Computed values

PBEsol predicts that RuNi in P3m1 has an electronic DOS in a window of about ±0.2 eV centered on the Fermi energy of 1.365 states/eV per atom. HSE06@PBE gives an atomically thin sheet of lead fluoride an ionization potential of 8.07 eV.